DFT results

At the transition-state theory on r2SCAN-D4//PBE0-D3(BJ) level, the gas-phase reaction Ga(NEtMe) → GaH + MeN=CHMe (remark: not checked against measurements; the saddle lies below the separated products) shows a log10 of the high-pressure-limit unimolecular rate constant k∞ in s⁻¹ at 200 °C of -0.7, a log10 of the high-pressure-limit unimolecular rate constant k∞ in s⁻¹ at 300 °C of 2.4 and a log10 of the high-pressure-limit unimolecular rate constant k∞ in s⁻¹ at 400 °C of 4.1.
According to transition-state theory on ωB97M-V//PBE0-D3(BJ), the gas-phase reaction BMe2(OiPr) → BHMe2 + Me2CO (remark: not checked against measurements) has a log10 of the high-pressure-limit unimolecular rate constant k∞ in s⁻¹ at 200 °C of -9.6, a log10 of the high-pressure-limit unimolecular rate constant k∞ in s⁻¹ at 300 °C of -5.6 and a log10 of the high-pressure-limit unimolecular rate constant k∞ in s⁻¹ at 400 °C of -2.7.
According to transition-state theory on CCSD(T)//PBE0-D3(BJ), the gas-phase reaction TaEtF4 → TaHF4 + C2H4 (remark: not checked against measurements) has a log10 of the high-pressure-limit unimolecular rate constant k∞ in s⁻¹ at 200 °C of -3.6, a log10 of the high-pressure-limit unimolecular rate constant k∞ in s⁻¹ at 300 °C of -0.8 and a log10 of the high-pressure-limit unimolecular rate constant k∞ in s⁻¹ at 400 °C of 1.2.
At the transition-state theory on ωB97M-V//PBE0-D3(BJ) level, the gas-phase reaction InCl2(OtBu) → InCl2(OH) + Me2C=CH2 (remark: not checked against measurements) shows a log10 of the high-pressure-limit unimolecular rate constant k∞ in s⁻¹ at 200 °C of -11.9, a log10 of the high-pressure-limit unimolecular rate constant k∞ in s⁻¹ at 300 °C of -7.3 and a log10 of the high-pressure-limit unimolecular rate constant k∞ in s⁻¹ at 400 °C of -4.1.